When MgCl2/WSeTe bilayer is calculated with HSE06 with r2SCAN's spin-orbit shift, the theoretical lower sheet's gap is 1.49 eV and the theoretical upper sheet's gap is 7.44 eV.

When HfS2/SnSb2Te4 bilayer is calculated with HSE06 with r2SCAN's spin-orbit shift (remark: unreliable, as it has next to no gap), the theoretical lower sheet's gap is 0.585 eV and the theoretical upper sheet's gap is 2.01 eV.

When antimonene/MoTeSe bilayer is calculated with HSE06 with r2SCAN's spin-orbit shift, the theoretical lower sheet's gap is 1.59 eV and the theoretical upper sheet's gap is 1.47 eV.

We ran HSE06 with r2SCAN's spin-orbit shift on arsenene/SnSb2Te4 bilayer and found that its theoretical lower sheet's gap is 0.585 eV and its theoretical upper sheet's gap is 2.12 eV.

When HfSe2 on PtTeSe is calculated with HSE06 with r2SCAN's spin-orbit shift, the theoretical lower sheet's gap is 1.13 eV and the theoretical upper sheet's gap is 1.13 eV.

When PbO on SnSb2Te4 is calculated with HSE06 with r2SCAN's spin-orbit shift, the theoretical lower sheet's gap is 0.585 eV and the theoretical upper sheet's gap is 3.56 eV.

We ran HSE06 with r2SCAN's spin-orbit shift on HgI2 on MgAl2Se4 and found that its theoretical lower sheet's gap is 2.10 eV and its theoretical upper sheet's gap is 2.56 eV.

We ran HSE06 with r2SCAN's spin-orbit shift on In2Se3-oct/GaSe bilayer and found that its theoretical lower sheet's gap is 2.98 eV and its theoretical upper sheet's gap is 1.50 eV.